Computed values

Sn3SSe5 in P3m1, -3% uniaxial strain along [0001]
functional: PBE+D3(BJ)
mean transverse strain: 0.459 %

TlGaSeTe in P-6m2, -0.75% uniaxial strain along [1-100]
functional: PBE+D3(BJ)
mean transverse strain: 0.323 %

tetragonal YMo4N5 in P4/mmm, no. 123, uniaxial strain ∥ [001]: +3%
functional: DFT (PBEsol)
mean transverse strain: -1.179 %

tetragonal HfZrSe4 in I-4m2, no. 119, uniaxial strain ∥ [001]: -1.5%
functional: DFT (PBEsol)
mean transverse strain: 0.099 %

tetragonal Sr3Ti2SnO9 in P4/mmm, no. 123, uniaxial strain ∥ [001]: -1.6%
functional: DFT (PBEsol)
mean transverse strain: 0.379 %

Ti2TaNbRu4 in P4/mmm, -1% uniaxial strain along [110]
functional: DFT (r2SCAN)
mean transverse strain: 0.341 %

rhombohedral MnCoS2 in R-3m, no. 166, uniaxial strain ∥ [0001]: -2%
functional: DFT (PBEsol)
mean transverse strain: 0.617 %

tetragonal AgSbSe2 in P4/mmm, no. 123, uniaxial strain ∥ [110]: -0.75%
functional: DFT (r2SCAN)
mean transverse strain: 0.170 %

hexagonal Ti2WMoTe8 in P-6m2, no. 187, uniaxial strain ∥ [1-100]: -0.8%
functional: rev-vdW-DF2
mean transverse strain: 0.239 %

D022 MoAl3, uniaxial strain ∥ [110]: +1.6%
functional: DFT (PBEsol)
mean transverse strain: -0.266 %

tetragonal ScSi2TaO8 in I-4m2, no. 119, uniaxial strain ∥ [001]: -1%
functional: DFT (PBE)
mean transverse strain: 0.302 %

tetragonal HfZrO4 in I41/a, no. 88, uniaxial strain ∥ [001]: -2.4%
functional: DFT (PBEsol)
mean transverse strain: 0.282 %

chalcopyrite ZnSnP2 in I-42d, -1.5% uniaxial strain along [001]
functional: DFT (PBEsol)
mean transverse strain: 0.515 %

tetragonal LaB2C2 in P4/mbm, no. 127, uniaxial strain ∥ [110]: +1%
functional: DFT (PBEsol)
mean transverse strain: -0.231 %

trigonal IrCo2 in P-3m1, no. 164, uniaxial strain ∥ [0001]: -2.4%
functional: DFT (PBEsol)
remark: not the ground state
mean transverse strain: 0.487 %

AlN, uniaxial strain ∥ [0001]: +1%
functional: DFT (PBEsol)
mean transverse strain: -0.199 %

Sr2CuO2Br2 in I4/mmm, +1.5% uniaxial strain along [001]
functional: r2SCAN+D3(BJ)
mean transverse strain: -0.179 %

rhombohedral CuGaCr2Se6 in R3, no. 146, uniaxial strain ∥ [0001]: +0.5%
functional: DFT (PBEsol)
mean transverse strain: -0.082 %

Gd2O2Se in P-3m1, +0.75% uniaxial strain along [0001]
functional: DFT (PBEsol)
mean transverse strain: -0.199 %

tetragonal LaOF in P4/nmm, no. 129, uniaxial strain ∥ [110]: -2.4%
functional: DFT (PBEsol)
mean transverse strain: 0.615 %

hexagonal HfZrN2 in P-6m2, no. 187, uniaxial strain ∥ [1-100]: +0.8%
functional: DFT (PBEsol)
mean transverse strain: -0.172 %

monoclinic AlB2N2P in Cm, no. 8, uniaxial strain ∥ [001]: -1%
functional: PBE+D3(BJ)
mean transverse strain: -0.028 %

hcp Tc, uniaxial strain ∥ [1-100]: +2.4%
functional: DFT (PBEsol)
mean transverse strain: -0.702 %

w-BN, uniaxial strain ∥ [11-20]: +1%
functional: DFT (PBEsol)
mean transverse strain: -0.097 %

Al5GaN6 in P31m, -1.5% uniaxial strain along [0001]
functional: DFT (PBEsol)
mean transverse strain: 0.324 %

Li2CdZnP2 in R3m, -1.5% uniaxial strain along [1-100]
functional: DFT (PBE)
mean transverse strain: 0.312 %

trigonal Ge3Si in P3m1, no. 156, uniaxial strain ∥ [0001]: -1%
functional: DFT (PBEsol)
mean transverse strain: 0.146 %

trigonal GaAlNAs in P3m1, no. 156, uniaxial strain ∥ [11-20]: -1.2%
functional: DFT (PBEsol)
mean transverse strain: 0.336 %

hexagonal BaSi2 in P6/mmm, no. 191, uniaxial strain ∥ [1-100]: -1%
functional: DFT (PBEsol)
mean transverse strain: 0.490 %

rhombohedral CdSnPAs in R3m, no. 160, uniaxial strain ∥ [0001]: -0.8%
functional: DFT (PBEsol)
mean transverse strain: 0.220 %

Bi2FeAlO6 in R3, +2% uniaxial strain along [0001]
functional: DFT (PBE)
mean transverse strain: -0.203 %

21R-SiC, uniaxial strain ∥ [0001]: +3%
functional: DFT (PBEsol)
mean transverse strain: -0.244 %